Calculated properties

An In atom (bonded to 5 O at 2.08 to 2.44 Å) in amorphous InGaZnO4 of low density (4.75 g/cm³) (defect-free, quenched sample 5) was studied in LAK on r²SCAN geometries (remark: such values missed their lab check, which had only other elements; a learned potential made the glass), where its indium-115 quadrupolar coupling C_Q equals -330 MHz.
An In atom (bonded to 5 O; 3.10 Å from the defect) at interstitial H (charge -1; as H on metal; nearest metals Ga at 1.8 Å, In at 2.0 Å, Zn at 2.5 Å, In at 3.1 Å and Ga at 3.2 Å) in amorphous InGaZnO_x (In/Ga/Zn molar ratio 2/1/1) was studied in r²SCAN (remark: such values missed their lab check, which had only other elements; a learned potential made the glass; usually not the lowest form at this charge; the sign means little, as η is near 1), where its indium-115 quadrupolar coupling C_Q equals -218 MHz and its quadrupole asymmetry parameter η equals 0.99.
Within LAK on r²SCAN geometries, an In atom (bonded to 6 O at 2.07 to 2.31 Å) in amorphous InGaZnO_x (In/Ga/Zn molar ratio 5/1/3) (sample 3, generated by quenching, no defect introduced) (remark: such values missed their lab check, which had only other elements; a learned potential made the glass) is found to have an indium-115 quadrupolar coupling C_Q of 252 MHz.
An In atom (bonded to 5 O; to 6 O without the defect; 2.50 Å from the defect) at interstitial H (charge -1; as H on metal; nearest metals In at 1.8 Å, In at 2.3 Å, In at 2.5 Å, In at 2.5 Å and In at 3.2 Å) in amorphous In2O3 was studied in r²SCAN (remark: such values missed their lab check, which had only other elements; a learned potential made the glass; usually not the lowest form at this charge), where its indium-115 quadrupolar coupling C_Q equals -193 MHz and its quadrupole asymmetry parameter η equals 0.45.
Within LAK on r²SCAN geometries, an In atom (bonded to 6 O at 2.06 to 2.63 Å) in amorphous InGaZnO_x (In/Ga/Zn molar ratio 3/1/2) (sample 6, generated by quenching, no defect introduced) (remark: such values missed their lab check, which had only other elements; a learned potential made the glass) is found to have an indium-115 quadrupolar coupling C_Q of 277 MHz.
An In atom (bonded to 4 O; 3.87 Å from the defect) at interstitial H (charge -1; as H on metal; nearest metals In at 1.9 Å, In at 2.2 Å, In at 2.6 Å, In at 3.2 Å and In at 3.3 Å) in amorphous In-Ga-Zn oxide (In:Ga:Zn = 10:1:1) was studied in HSE06 on r²SCAN geometries (remark: such values missed their lab check, which had only other elements; a learned potential made the glass; usually not the lowest form at this charge), where its indium-115 quadrupolar coupling C_Q equals 126 MHz.
Within r²SCAN, an In atom (with a share of the trapped electrons; neighbours O at 2.10, 2.15, 2.21 and 2.53 Å; nearest metal In at 2.83 Å; 4.74 Å from the defect) at interstitial H (charge -1; as a hydroxyl; nearest metals Ga at 2.4 Å, In at 2.6 Å, In at 2.7 Å, In at 3.2 Å and In at 3.2 Å) in amorphous InGaZnO_x (In/Ga/Zn molar ratio 2/2/1) (remark: such values missed their lab check, which had only other elements; a learned potential made the glass; metals trap two of the electrons, and in HSE06 such forms are almost never as stable as charge +1; includes a lasting rearrangement of the glass) is found to have an indium-115 quadrupolar coupling C_Q of -288 MHz and a quadrupole asymmetry parameter η of 0.12.
Within HSE06 on r²SCAN geometries, an In atom (bonded to 5 O and 1 H; to 5 O without the defect; 2.07 Å from the defect) at an O vacancy holding one H (charge -1; as H on metal; the missing O was bonded to 3 In and 1 Zn; nearest metals Zn at 1.6 Å, In at 2.1 Å, In at 2.2 Å, In at 3.6 Å and In at 3.7 Å) in amorphous InGaZnO_x (In/Ga/Zn molar ratio 4/1/1) (remark: such values missed their lab check, which had only other elements; a learned potential made the glass; it may ionize in a larger cell; metals trap two of the electrons, and in HSE06 such forms are almost never as stable as charge +1; includes a lasting rearrangement of the glass) is found to have an indium-115 quadrupolar coupling C_Q of 243 MHz.